Calculated properties

Q: What does r2SCAN+U give for trigonal SrNiTeO6 [P312]?
A: The computed energy gap Eg of the lithium-filled host is 0.97 eV.

Q: What does r2SCAN meta-GGA give for tetragonal FePt4 [I4/m]?
A: The formation energy from the elements is -0.19 eV atom⁻¹.